Calculated properties

| compound | space group | case | theory | result |
|---|---|---|---|---|
| Cu₅HgSbO₆ | P3̄1c, no. 163 | - | DFT (PBE) | density 7.366 g/cm³; mean distance to the nearest neighbour 1.973 Å; lattice constant a 5.792 Å; lattice constant c 11.42 Å; mean distance from the Cu site to its first shell of neighbours 1.969 Å |
| CdMg2ZnS3Se | Cm | - | SevenNet-0+D3(BJ) (machine-learned potential) | volume 23 Å³ per atom |
| CuAuTe₂ | R3̄m, no. 166 | - | DFT (PBE) | volume 23 Å³ per atom |
| CdCl2-type NiCl₂ | R3̄m, no. 166 | (0001) biaxial strain, ε = -1% | r2SCAN+rVV10 | strain normal to the (0001) plane 0.648 % |